{"formula": "chalcopyrite CdSnP2", "sg": "I-42d", "case": "Se substituting for Sn, 1 in 8", "xc": "HSE06", "ΔE_sub [eV]": 2.78}
{"formula": "Fe3Al", "sg": "Fm-3m", "case": "Nb substituting for Fe (next to 4 Al and 4 Fe), 1 in 24", "xc": "r2SCAN", "remark": "doubtful: it includes the strain energy of another functional's geometry", "ΔE_sub [eV]": 0.73}
{"formula": "yttrium iridium gallium silicide Y2Ir3GaSi4", "sg": "C222", "case": "substitutional Al impurity at the Si site (site 3 of 3), 1 in 12", "xc": "MACE-MPA-0 (machine-learned potential)", "ΔE_sub [eV]": 0.19}
{"formula": "LaRh6Se8", "sg": "R-3", "case": "B substituting for Se (3-fold site), 1 in 16", "xc": "r2SCAN", "ΔE_sub [eV]": 1.98}
{"formula": "intermetallic ScNiGa4", "sg": "P2_1/m", "case": "substitutional Pb impurity at the Ga site (2-fold site), 1 in 16", "xc": "HSE06", "ΔE_sub [eV]": 1.25}
{"formula": "intermetallic WPt", "sg": "Amm2", "case": "substitutional Co impurity at the Pt site (next to 4 Pt and 8 W), 1 in 18", "xc": "LDA", "remark": "doubtful: it includes the strain energy of another functional's geometry", "ΔE_sub [eV]": 0.71}
{"formula": "orthorhombic SiSe2", "sg": "Ibam", "case": "substitutional Ru impurity at the Si site, 1 in 12", "xc": "rVV10", "ΔE_sub [eV]": 1.97}
{"formula": "intermetallic Ta2W4Mo", "sg": "R-3m", "case": "substitutional Nb impurity at the W site (next to 3 Mo, 4 Ta and 7 W), 1 in 16", "xc": "r2SCAN", "ΔE_sub [eV]": 0.13}